Simulation summary

Task: estimate the harmonic transition-state theory on r2SCAN+rVV10//rev-vdW-DF2 result for the reaction Mo(NH3)(CO)6* → Mo(CO)6* + NH3* on Mo/N-terminated β-Mo2N(001) (remark: the same calculation in rev-vdW-DF2 missed its lab check on barriers; only an estimate, as no saddle converged).
Answer: log10 of the forward rate constant in s⁻¹ at 200 °C 8.7, log10 of the forward rate constant in s⁻¹ at 300 °C 9.9 and log10 of the forward rate constant in s⁻¹ at 400 °C 10.7

Task: estimate the transition-state theory on r2SCAN+rVV10 result for the reaction O-H* + InMe3 → O-InMe2* + CH4 (first ligand exchange) on OH- and H-capped Si0.5Ge0.5(100) (OH on the Si, H on the Ge of each dimer, on alternate sides of the row) (1.22 nm² supercell) (remark: this method missed its lab check on barriers; one random arrangement of the alloy).
Answer: base-10 logarithm of the rate constant (s⁻¹) at 300 °C, with the adsorbed state as the initial state 7.3 and base-10 logarithm of the rate constant (s⁻¹) at 400 °C, with the adsorbed state as the initial state 8.1

Q: What does PBE0-D3(BJ)/SMD//B3LYP-D4 with no outer waters give for the aqueous conversion of [MoO(C4H4O6)(OH)(H2O)2] (distorted octahedral, doublet, ligand bound by 1 alcohol O and 1 carboxyl O, protonated at alcohol O and carboxyl O) to [MoO(C4H4O6)(OH)(H2O)] (trigonal bipyramidal, doublet, ligand bound by 1 alcohol O and 1 carboxyl O, protonated at alcohol O and carboxyl O) (balanced by liquid water; ligand, in any protonation state: L-tartrate) (remark: not checked against measurements)?
A: The ΔG⦵ at 25 °C is -15.7 kJ mol⁻¹.

Q: What does r2SCAN+rVV10 give for a single Rh adatom at a B step (with a triangular microfacet) of Pd(111) (remark: this method missed its lab check on metal adatoms; the adatom is metastable, as it's lower once it enters or rearranges the surface; the slab's magnetism may be an artefact)?
A: The adatom binding energy at the foot of the step, relative to the free atom (negative if bound) is -4.629 eV.

Task: estimate the DD-PBE0 on HSE06 geometries result for Hf-site Ta complexed with Hf-site Y in monoclinic HfO2 (charge -1, spin 1/2, about C1 symmetry, nucleus: Hf with 7 O at 2.04 to 2.24 Å, 3.41 Å from the atom with the most spin) (remark: hardly checked against measurements for such a metal; the isotropic part lacks core polarization).
Answer: isotropic hyperfine coupling constant of ¹⁷⁷Hf 21.3 MHz and dipolar ¹⁷⁷Hf hyperfine coupling constant T (A∥ = a_iso + 2T) -0.39 MHz

Task: estimate the rev-vdW-DF2 on r2SCAN+rVV10 geometries result for the reaction Si-N + HCl → Si-Cl + H-N of one molecule with one Si-N bond in silicon-rich hydrogenated amorphous silicon nitride (SiN:H) with 13% H (modelled as Si52N56H16) (at one 1.76 Å bond picked for a low product, with the attacked Si bonded to 1 H, 2 N and 1 Si, and the leaving N to 3 Si at angles of 119° and 125° to the bond) (remark: not checked against measurements; the glass is a bond-switching model).
Answer: pre-reactive complex energy relative to the separated reactants (free molecule and empty glass) -0.37 eV

Task: estimate the optB88-vdW//rev-vdW-DF2 result for CH3CH2O on the (111) face of iridium precovered by N,N′-dimethylacetamidinate at 2.5 per nm² (1.61 nm² cell, Me-amd: N,N'-dimethylacetamidinate) (remark: the same calculation in rev-vdW-DF2 missed its lab check on clean surfaces).
Answer: formation energy taking CH4(g), H2O(g) and H2(g) as reference states 1.34 eV

Task: estimate the r2SCAN+rVV10//rev-vdW-DF2 result for the reaction HCOOH* → CHOH* + O* on Ru(0001) precovered with 0.6 cymene per nm² (1.59 nm² cell, cymene: p-cymene) (remark: the same calculation in rev-vdW-DF2 missed its lab check on clean surfaces' barriers; an adsorbed state may be short-lived).
Answer: activation energy of the reverse reaction from the separately adsorbed products 1.19 eV